Simulation summary

We ran r²SCAN on monoclinic ZrTi$_{2}$Ga (P2/m, monoclinic) and found that its NN Ti–Ga separation is 2.72 Å, its shortest Ti–Ti distance is 2.76 Å and its NN Zr–Ga separation is 2.90 Å.

We ran r²SCAN on triclinic silicon pyrophosphate (SiP$_{2}$O$_{7}$) (P$\bar{1}$, triclinic) and found that its NN P–O separation is 1.51 Å and its NN Si–O separation is 1.75 Å.

We ran r²SCAN on double perovskite Sr$_{2}$YIrO$_{6}$ (Fm$\bar{3}$m, cubic) and found that its real permittivity ε′ at 633 nm is 4.5 and its imaginary permittivity ε″ at 633 nm is 0.25.

We ran r²SCAN on tetragonal YMgGa$_{6}$ (P4/mmm, tetragonal) and found that its plasma frequency ω$_{p}$ is 7.33 eV, its square root of the mean-square Fermi velocity is 9.89 ×10⁵ m/s, its resistivity–mean free path product (ρλ) is 9.40 ×10⁻¹⁶ Ω m², its lowest plasma frequency ω$_{p}$ is 7.25 eV, its Drude plasma energy (maximum over directions) is 7.51 eV and its resistivity–mean free path product along the best axis is 8.89 ×10⁻¹⁶ Ω m².

We ran HSE06 with spin–orbit coupling on hexagonal SrCuSb (P6$_{3}$/mmc, hexagonal) and found that its largest eigenvalue of the hole effective mass tensor is 0.53 m_e, its density-of-states mass m$_{d}$* for holes is 0.16 m_e and its N$_{v}$ at 300 K is 1.6e+18 cm^-3.

We ran r2SCAN+U shifted to the HSE06 gap on Li4V5O10 (P1) and found that its refractive index in the long-wavelength limit is 2.21, its high-frequency relative permittivity is 4.86, its index of refraction n for 589 nm light is 2.53, its double refraction at long wavelengths is 0.317, its Δn at 589 nm is 0.799 and its direct absorption edge (α = 1 μm⁻¹) is 2.23 eV.

We ran r²SCAN on cubic ZrPdAuGa (F$\bar{4}$3m, cubic) (remark: elastically unstable) and found that its density is 11.2 g/cm^3.

When orthorhombic rubidium iodate (RbIO$_{3}$) (Pmn2$_{1}$, orthorhombic) is calculated with r²SCAN, the energy above the convex hull is 0.0 meV/atom, the cohesive energy per atom is 3.11 eV per atom, the density is 4.62 g/cm^3 and the E$_{form}$ (SOC) is -0.992 eV per atom. Measurements on RbIO3 (perovskite type) find a density of 4.68 g/cm³ (X-ray cell volume).